hydroxylated α-cristobalite SiO$_{2}$(101) surface with a single-silanol density of 4.9 OH/nm², etch step (*NH)2(*O)SiF + HCl(g) → (*NH)(*O)SiClF···*NH2 (HCl adding across the Si-N back bond; NH in place of two of the site's O neighbours), 1.63 nm² cell | rev-vdW-DF2//r2SCAN+rVV10 (remark: r2SCAN+rVV10 missed its lab check on barriers; the saddle covers only part of the step) | barrier height measured from the adsorbed state: 0.53 eV | apparent activation barrier relative to the separated reactants: 0.18 eV | backward reaction barrier: 0.18 eV
β-Si$_{3}$N$_{4}$(0001) surface with 6.0 NH$_{2}$/nm² and 6.0 NH/nm², reaction N-H* + ZrCl4 → N-ZrCl3* + HCl (first ligand exchange), 1.50 nm² cell | rev-vdW-DF2//r2SCAN+rVV10 (remark: r2SCAN+rVV10 missed its lab check on barriers; a higher saddle may lie on the way; other bonds change too) | ΔE‡ (from the adsorbed state): 1.12 eV | effective energy barrier including the desorption step (largest climb from any state to any later state): 1.29 eV
otherwise H-terminated Si(110), reaction CH3* + H* → CH4(g) (recombinative desorption) at two bonded surface atoms (Si-CH3 and Si-H), 1.25 nm² cell | HSE06-D3(BJ)//r2SCAN+rVV10 (remark: r2SCAN+rVV10 missed its lab check on barriers) | energy barrier measured from the start of the path: 3.00 eV | reverse activation energy from the adsorbed products: 1.22 eV
clean (110) facet of rutile-structured SnO$_{2}$, ligand transfer O* + Hhfac → O-H* + hfac*, which hands hfac to a top Sn atom (originally bonded to 5 O), 1.29 nm² cell | rev-vdW-DF2//r2SCAN+rVV10 (remark: not checked against measurements; a lower path may exist; sensitive to the slab's thickness) | barrier height measured from the adsorbed state: 0.22 eV | apparent activation barrier relative to the separated reactants: -1.02 eV | backward reaction barrier: 1.49 eV | max_(i<j) (E$_{j}$ − E$_{i}$) along the reaction path: 0.22 eV
OH-terminated α-Al$_{2}$O$_{3}$(0001) with a bridging-OH coverage of 15.3 per nm², reaction O-H* + SiH2(NHtBu)2 → O-SiH2(NHtBu)* + tBuNH2 (first ligand exchange), 1.37 nm² cell | r2SCAN+rVV10 (remark: this method missed its lab check on barriers; a higher saddle may lie on the way) | ΔE‡ (from the adsorbed state): 1.01 eV | relative energy of the transition state (zero = separated reactants): -0.08 eV | reverse activation energy from the adsorbed products: 1.25 eV | effective energy barrier including the desorption step (largest climb from any state to any later state): 1.01 eV
otherwise hydrogen-covered silicon (001)-(2×1) surface, reaction H* + Cl* → HCl(g) (recombinative desorption) at the two atoms of one dimer (Si-H and Ge-Cl), 2.36 nm² cell | r2SCAN+rVV10 (remark: this method missed its lab check on barriers; no saddle was found) | activation energy: 2.51 eV
bare Cu(111), reaction SiH4 → SiH3* + H*, 0.88 nm² cell | optB88-vdW//r2SCAN+rVV10 (remark: r2SCAN+rVV10 missed its lab check on barriers; the saddle may be that of another motion) | barrier height measured from the adsorbed state: 0.03 eV | ΔE$_{TS}$ (vs. separated reactants): -0.05 eV | largest barrier from a minimum on the path itself: 0.09 eV
germanium (100) surface in the 2×1 reconstruction with one hydrogen atom at each end of every dimer, etch step (*Ge)2(*GeH)GeH + MeOH(g) → (*Ge)2(*GeH)Ge(OCH3) + H2(g) (MeOH replacing H), 1.28 nm² cell | r2SCAN+rVV10 (remark: this method missed its lab check on barriers) | barrier height ΔE‡ above the adsorbed pre-reaction complex: 1.66 eV | transition state energy E$_{TS}$ referenced to the free reactants: 1.35 eV | reverse activation energy relative to the adsorbed products: 1.60 eV | overall E$_{a}$ (max. rise from any state to a later one, incl. desorption): 1.66 eV
clean Si(001)-2×1, with one Sb atom just under the site, reaction SiH2Cl2(g) → SiHCl2* + H* (dissociative adsorption) at the two atoms of one dimer (bare Si and bare Si), 2.36 nm² cell | rev-vdW-DF2//r2SCAN+rVV10 (remark: r2SCAN+rVV10 missed its lab check on barriers) | ΔE‡ (from the adsorbed state): 0.28 eV | relative energy of the transition state (zero = separated reactants): -0.02 eV | backward reaction barrier: 1.90 eV | ΔE‡_overall, largest rise from any state to a subsequent one: 0.28 eV
AlN(10-10), with one F on each top Al and one H on each top N, etch step *AlF + *N + HF(g) + HF(g) → *AlF-F + *N-H + HF(g) (HF splitting its H-F bond over AlF and N, with a second HF as the proton's relay), 0.93 nm² cell | RPBE//r2SCAN+rVV10 (remark: not checked against measurements; a higher saddle may lie on the way; the saddle covers only a later part of the step) | barrier height ΔE‡ above the adsorbed pre-reaction complex: 1.95 eV | transition state energy E$_{TS}$ referenced to the free reactants: 1.63 eV
bare (0001) face of ruthenium, reaction C5H7O2* + H2O → Hacac + OH* at a full inhibitor layer of acetylacetone (enol) (bound by Hacac → C5H7O2* + ½ H2; 2.5 per nm²), 1.57 nm² cell | rev-vdW-DF2//r2SCAN+rVV10 (remark: r2SCAN+rVV10 missed its lab check on layers' densities and losses; a higher saddle may lie on the way) | barrier height measured from the adsorbed state: 0.73 eV | ΔE$_{TS}$ (vs. separated reactants): 0.28 eV
non-crystalline silicon oxycarbide containing 9 atom % C but no H (simulation cell Si$_{42}$C$_{10}$O$_{64}$), reaction Si-C + H2 → Si-H + H-C of one molecule with one Si-C bond, at the bond with the lowest transition state found | rev-vdW-DF2 on r2SCAN+rVV10 geometries (remark: barely checked against measurements; the glass is a bond-switching model; probably about 0.2 eV too low, to judge by coupled cluster on molecules) | barrier height from the molecule's lowest-energy configuration adjacent to the bond: 1.62 eV
amorphous HfO2 with 6.7 OH per nm², reaction [C5H7O2]* + Ru(EtCp)2 → EtCp* + [C5H7O2]Ru(EtCp)* (Ru(EtCp)2 = bis(ethylcyclopentadienyl)ruthenium) at a full inhibitor layer of acetylacetone (enol) (bound by Hacac + OH* → C5H7O2* + H2O; 3.3 per nm²), 1.19 nm² cell | r2SCAN+rVV10 (remark: not checked against measurements; crowded by its periodic images; from a constrained structure, not a true saddle; one patch of a glass that a learned potential made) | barrier height measured from the adsorbed state: 4.62 eV
otherwise hydrogen-covered (0001) face of 4H-SiC with bilayer steps, reaction SiH2Cl2(g) → SiHCl2* + H* (dissociative adsorption) at two neighbouring atoms of a step's edge (bare C and bare C), 2.62 nm² cell | r2SCAN+rVV10 (remark: this method missed its lab check on barriers; a spin crossing wasn't calculated) | ΔE‡ (from the adsorbed state): 0.23 eV | relative energy of the transition state (zero = separated reactants): -0.06 eV | backward reaction barrier: 3.55 eV | ΔE‡_overall, largest rise from any state to a subsequent one: 0.23 eV
amorphous Si$_{2}$N$_{2}$O surface model with NH$_{2}$, OH and NH groups at respective areal densities of 1.7, 3.4 and 3.4 nm⁻², reaction O-H* + SiHCl3 → O-SiHCl2* + HCl, 1.18 nm² cell | HSE06-D3(BJ)//r2SCAN+rVV10 (remark: r2SCAN+rVV10 missed its lab check on barriers; includes a surface proton's move; its edge-sharing tetrahedra may be unusually reactive; one patch of a glass that a learned potential made; the slab has a lower form) | barrier height measured from the adsorbed state: 0.34 eV
uncovered GaN (10$\bar{1}$0) crystal face, etch step *NH2 + *NH → *N + NH3(g) (NH3 forming from NH2 and a neighbouring NH; once the site has reacted with 3 HF), 0.99 nm² cell | RPBE//r2SCAN+rVV10 (remark: not checked against measurements; the initial surface may have a lower form) | activation energy: 2.86 eV | reverse activation energy relative to the adsorbed products: 0.69 eV
fluorinated β-Ga2O3(010), with 11.6 F per nm², ligand transfer F* + SiHCl(CH3)2 → H* + SiFCl(CH3)2, which hands H to a top Ga atom (originally bonded to 3 F and 2 O), 1.37 nm² cell | r2SCAN+rVV10 (remark: this method missed its lab check on barriers; the surface is metastable, as it has a lower form) | barrier height measured from the adsorbed state: 0.52 eV | apparent activation barrier relative to the separated reactants: -0.53 eV | reverse activation energy from the adsorbed products: 0.96 eV | overall activation barrier including product desorption (maximum energy increase from any state to a subsequent one): 0.99 eV
fluorinated w-ZnO(10$\bar{1}$0) (11.9 F/nm²), ligand transfer F* + HCOOH → HCOO* + HF, which hands HCOO to a top Zn atom (originally bonded to 4 F and 1 O), 1.34 nm² cell | RPBE//r2SCAN+rVV10 (remark: r2SCAN+rVV10 missed its lab check on barriers; a lower path may exist; the surface is metastable, as it has a lower form) | barrier height measured from the adsorbed state: 0.72 eV | apparent activation barrier relative to the separated reactants: 0.56 eV | reverse activation energy from the adsorbed products: 0.11 eV | overall activation barrier including product desorption (maximum energy increase from any state to a subsequent one): 0.72 eV
clean (100)-oriented TiN surface, reaction [C2H6N]* + Ru(PhEt)(Et-chd) → [C2H6N]Ru(PhEt)* + Et-chd (Ru(PhEt)(Et-chd) = (1-ethyl-1,4-cyclohexadiene)(ethylbenzene)ruthenium) at a full inhibitor layer of bis(dimethylamino)dimethylsilane (bound by SiMe2(NMe2)2 → SiC4H12N* + C2H6N*; 1.1 per nm²), 1.78 nm² cell | optB88-vdW//r2SCAN+rVV10 (remark: not checked against measurements; from a constrained structure, not a true saddle; its electronic state is in doubt) | barrier height measured from the adsorbed state: 3.05 eV
W(110) + 0.9 Cl nm⁻² (terrace), etch step *WOCl + *Cl → WOCl2(g) (the W is an adatom, and takes Cl from the terrace), 1.13 nm² cell | rev-vdW-DF2//r2SCAN+rVV10 (remark: not checked against measurements; a higher saddle may lie on the way; a lower path may exist) | activation energy: 1.28 eV | reverse activation energy from the adsorbed products: 0.26 eV
InP(100)-(2×2), ending in P dimers with one H each, etch step *In + *PH + HF(g) + H2O(g) → *In-F + *PH-H + H2O(g) (HF splitting its H-F bond over In and PH, with H2O as the proton's relay), 1.39 nm² cell | rev-vdW-DF2//r2SCAN+rVV10 (remark: not checked against measurements) | barrier height measured from the adsorbed state: 0.76 eV | apparent activation barrier relative to the separated reactants: -0.21 eV | reverse activation energy from the adsorbed products: 0.77 eV
In$_{2}$O$_{3}$(111) (bixbyite, Ia-3, fluorinated surface, 3.4 F/nm²), ligand transfer F* + SiCl4 → Cl* + SiFCl3, which hands Cl to a top In atom (originally bonded to 3 O and 3 F), 1.78 nm² cell | r2SCAN+rVV10 (remark: this method missed its lab check on barriers) | barrier height measured from the adsorbed state: 0.76 eV | apparent activation barrier relative to the separated reactants: 0.26 eV | reverse activation energy from the adsorbed products: 1.75 eV | overall activation barrier including product desorption (maximum energy increase from any state to a subsequent one): 0.76 eV